DFT results

cubic W in Pm3̄n, P–vacancy complex, energetically preferred W site, 10 W in the coordination shell of P
functional: PBEsol on rescaled r2SCAN geometries
remark: not checked against measurements
ZPE-uncorrected E_bind(P_i–vacancy) with attraction taken as positive: 6.84 eV
Eb(P–vacancy) for interstitial P (positive = bound, incl. r²SCAN ZPE): 6.88 eV